PBEsol+D3 run on Zn2Hg4TeSSe4 [Cm], 1 + 1 superlattice (remark: doubtful: it includes the strain energy of another functional's geometry) finished: enthalpy of formation = -0.25 eV atom⁻¹
PET-OMat-S (machine-learned potential) run on orthorhombic TiMnV4Mo2 [Pmmn], SL with (m, n) = (2, 2) finished: VRH shear modulus G = 44.74 GPa, Hill Young's modulus EH = 124.2 GPa, Poisson's ratio from the Hill-averaged bulk and shear moduli = 0.388, isotropic aggregate VP = 5.745 km s⁻¹, vt (polycrystal) = 2.461 km s⁻¹, Debye temperature from elastic wave velocities = 343.5 K
HSEsol run on marcasite-type OsN2 finished: V/N = 8.7 Å³ per atom
BLYP run on tetragonal Ca2LaGeN [P4/mmm] finished: enthalpy of formation = -0.98 eV atom⁻¹
r²SCAN run on orthorhombic RhPt2AlGa [Cmmm], SL with (m, n) = (1, 1) (remark: doubtful: the k-mesh, or the interpolation on it, may be too coarse) finished: near-Fermi-level density of states (DOS, window half-width ≈ 0.4 eV) = 0.271 states/eV per atom
r²SCAN run on tetragonal AuInGeSe4 [I-4] (remark: doubtful: it includes the strain energy of another functional's geometry) finished: enthalpy of formation = -0.36 eV atom⁻¹
GGA-PBEsol run on rhombohedral LaCuO3 finished: enthalpy of formation = -2.13 eV atom⁻¹
GGA-PBEsol run on L12 Ni3Si finished: enthalpy of formation = -0.52 eV atom⁻¹; vs experimental value: formation enthalpy = -149 kJ/mol (298 K)